With r²SCAN, we obtain for an AlCaGa₂(001) slab in Pnma, orthorhombic (film thickness 16.7 Å) an E_vac − E_F of 3.78 eV.

With r²SCAN, we obtain for the (010) surface of LiInF3 in P-1 (9.5 Å film) an E_vac − E_F of 5.62 eV.

Calculations on an AgF₄Mg(001) slab in P2₁/c, monoclinic (film thickness 13.5 Å) with HSE yield an E_vac − E_F of 7.41 eV.

Calculations on a NSc₃Si(100) slab in P4/mbm, tetragonal (film thickness 6.0 Å) with BEEF-vdW yield an E_vac − E_F of 2.95 eV.

With WC, we obtain for an Ag₂Al₆Ga(100) slab in C2/m, monoclinic (film thickness 12.7 Å) an E_vac − E_F of 4.03 eV.

Calculations on the (100) surface of LiVF4 in Cmmm (9.6 Å film) with DFT-LDA yield an E_vac − E_F of 7.05 eV.

With HSE, we obtain for the (110) surface of YSc4Pd5 in P4/mmm (4.7 Å film) an E_vac − E_F of 3.22 eV.

Calculations on a Cu₂Pd(001) slab in I4/mmm, tetragonal (film thickness 17.8 Å) with GGA-PBEsol yield an E_vac − E_F of 4.55 eV.

Calculations on a MoNb₃Ta(010) slab in P1̄, triclinic (film thickness 10.3 Å) with HISS+SOC yield an E_vac − E_F of 3.72 eV.

Calculations on a NSc₂Zn(001) slab in Cmcm, orthorhombic (film thickness 4.4 Å) with HISS yield an E_vac − E_F of 2.81 eV.

With HISS, we obtain for a (110) film of PdSn (about 10 Å thick, with Si for the outermost Sn) an E_vac − E_F of 4.54 eV.

With AM05, we obtain for a CuHfPd(100) slab in I4mm, tetragonal (film thickness 8.4 Å) an E_vac − E_F of 3.63 eV.

With AM05, we obtain for an Au₂Cu(001) slab in I4/mmm, tetragonal (film thickness 16.5 Å) an E_vac − E_F of 4.88 eV.

With r²SCAN, we obtain for a CuLaNiY(110) slab in F4̄3m, cubic (film thickness 4.9 Å) an E_vac − E_F of 2.68 eV.

With r²SCAN, we obtain for a Mo₂TaTi(110) slab in Cmcm, orthorhombic (film thickness 10.3 Å) an E_vac − E_F of 4.07 eV.

Calculations on a hexagonal Si₂V(112̄0) slab (film thickness 9.8 Å) with r²SCAN yield an E_vac − E_F of 4.35 eV. Measurements on Si2V (P6222) find a work function of 3.2 eV (298 K).